[DFT (r2SCAN)] Ir in Fm-3m, in shear on (111) along [-1-12], other stresses relaxed (remark: past the first instability in r2SCAN): stiffness of the softest long-wavelength acoustic wave (at 17.5% shear strain) = 26.6 GPa
[DFT (r2SCAN)] LN in R3c, LiNbO3 prototype, [0001] compression, all other stresses zero: stiffness of the softest long-wavelength acoustic wave (at 14% compressive strain) = 15.4 GPa, stiffness of the softest long-wavelength acoustic wave (at 16% compressive strain) = -1.2 GPa
[DFT (r2SCAN)] NiAl in Pm-3m, in tension along [211], other stresses relaxed: stiffness of the softest long-wavelength acoustic wave (at 17.5% tensile strain) = 13.9 GPa
[DFT (r2SCAN)] Ga2O3 in C2/m, β-gallia-type structure, axes b < c < a, β = 104°, in biaxial tension in (001), equal strains in the plane, free along its normal: stiffness of the softest long-wavelength acoustic wave (at 4% biaxial strain) = 15.1 GPa
[DFT (r2SCAN)] aluminum nitride in P63mc, wurtzite phase, under uniaxial tensile stress in the [10-10] direction: stiffness of the softest long-wavelength acoustic wave (at 15% tensile strain) = 37.2 GPa
[DFT (r2SCAN)] germanium in Fd-3m, under (110)[1-10] shear, all other stress components relaxed: stiffness of the softest long-wavelength acoustic wave (at 24.5% shear strain) = 7.6 GPa
[DFT (r2SCAN)] tungsten in Im-3m, relaxed [100] tensile loading at a fixed hydrostatic pressure of −2 GPa, stress and strain measured from equilibrium at that pressure: stiffness of the softest long-wavelength acoustic wave (at 12.5% tensile strain) = 28.7 GPa
[DFT (r2SCAN)] aluminum in Fm-3m, uniaxial strain εzz, z ⊥ (110), εxx = εyy = εxy = 0: stiffness of the softest long-wavelength acoustic wave (at 12% tensile strain) = 6.1 GPa, stiffness of the softest long-wavelength acoustic wave (at 15% tensile strain) = 2.6 GPa
[DFT (r2SCAN)] lithium tantalate in R3c, LiNbO3-type, uniaxial strain perpendicular to (11-20), lateral lattice parameters fixed: stiffness of the softest long-wavelength acoustic wave (at 7.5% tensile strain) = 18.2 GPa
[DFT (r2SCAN)] boron arsenide in F-43m, stretched along [110], otherwise unconstrained: stiffness of the softest long-wavelength acoustic wave (at 20% tensile strain) = 23.3 GPa
[DFT (r2SCAN)] copper in Fm-3m, under [110] uniaxial compressive stress: stiffness of the softest long-wavelength acoustic wave (at 4% compressive strain) = 11.3 GPa, stiffness of the softest long-wavelength acoustic wave (at 6% compressive strain) = 1.1 GPa
[DFT (r2SCAN)] ruthenium aluminide in Pm-3m, relaxed [111] tensile loading at a fixed hydrostatic pressure of −2 GPa, stress and strain measured from equilibrium at that pressure (remark: run without spin, though a magnetic state lies lower at the highest stress; past the first instability in r2SCAN): stiffness of the softest long-wavelength acoustic wave (at 15% tensile strain) = 23.3 GPa
[DFT (r2SCAN)] WSi2 in I4/mmm, C11b structure, in shear on (001) along [110], other stresses relaxed: stiffness of the softest long-wavelength acoustic wave (at 24.5% shear strain) = 16.2 GPa
[DFT (r2SCAN)] gallium(III) nitride in P63mc, wurtzite, uniaxial compression along [10-10], all other stress components relaxed: stiffness of the softest long-wavelength acoustic wave (at 16% compressive strain) = 8.3 GPa
[DFT (r2SCAN)] zinc(II) oxide in P63mc, hexagonal wurtzite, shear plane (0001), shear direction [2-1-10], cell otherwise free to deform: stiffness of the softest long-wavelength acoustic wave (at 24.5% shear strain) = 7.2 GPa
[DFT (r2SCAN)] boron nitride in F-43m, stretched along [110], otherwise unconstrained: stiffness of the softest long-wavelength acoustic wave (at 10% tensile strain) = 213.1 GPa, stiffness of the softest long-wavelength acoustic wave (at 12.5% tensile strain) = 145.8 GPa
[r²SCAN+rVV10] carbon in P63/mmc, graphitic lattice, [2-1-10] shear loading on (0001), otherwise stress-free: stiffness of the softest long-wavelength acoustic wave (at 10.1% shear strain) = -2.8 GPa
[DFT (r2SCAN)] molybdenum in Im-3m, stretched along [221], otherwise unconstrained: stiffness of the softest long-wavelength acoustic wave (at 15% tensile strain) = 51.3 GPa, stiffness of the softest long-wavelength acoustic wave (at 20% tensile strain) = 35.4 GPa
[DFT (r2SCAN)] hafnium dioxide in P21/c, baddeleyite cell with a < b < c and monoclinic angle 100°, compressed in the [001] direction, free to deform laterally and in shear: stiffness of the softest long-wavelength acoustic wave (at 16% compressive strain) = 18.8 GPa, stiffness of the softest long-wavelength acoustic wave (at 18% compressive strain) = 56.4 GPa
[DFT (r2SCAN)] titanium mononitride in Fm-3m, stretched along [110], otherwise unconstrained: stiffness of the softest long-wavelength acoustic wave (at 10% tensile strain) = 111.6 GPa, stiffness of the softest long-wavelength acoustic wave (at 12.5% tensile strain) = 82.1 GPa
[DFT (r2SCAN)] InP in F-43m, in shear on (111) along [1-10], other stresses relaxed: stiffness of the softest long-wavelength acoustic wave (at 28% shear strain) = 5.2 GPa
[DFT (r2SCAN)] SiO2 in P3121, α-quartz structure, in shear on (10-11) along [-12-10], other stresses relaxed (remark: the indices depend on the axes' setting, which may be turned 180° about c from the usual one): stiffness of the softest long-wavelength acoustic wave (at 33.2% shear strain) = 12.2 GPa
[DFT (r2SCAN)] tungsten carbide in P-6m2, WC-type phase, stretched in the [10-10] direction under uniaxial stress conditions: stiffness of the softest long-wavelength acoustic wave (at 20% tensile strain) = 32.3 GPa
[DFT (r2SCAN)] magnesia in Fm-3m, under (111)[11-2] shear, all other stress components relaxed (remark: past the first instability in r2SCAN): stiffness of the softest long-wavelength acoustic wave (at 21% shear strain) = 24.4 GPa, stiffness of the softest long-wavelength acoustic wave (at 35% shear strain) = -15.2 GPa